Calculated properties

According to DFT (PBEsol), the band of the bend of OH bonded to Hf and Si (mixed with the Si-O stretch of OH bonded to Si; bend of OH bonded to Si; 2 modes per cell) at the reacting site before the step Hf-O-H* + Zr(NMe2)4 → Hf-O-Zr(NMe2)3* + HNMe2 (earlier: HfCl4 binds at O-H and loses Cl as HCl, then H2O replaces the grafted group's Cl with OH, releasing HCl (three times)) on α-cristobalite SiO<sub>2</sub>(101) surface with 4.9 single silanol groups per nm² (1.6 nm² cell) (remark: such values missed their lab check in r2SCAN+rVV10) has an intensity-weighted mean harmonic frequency of 973 cm-1.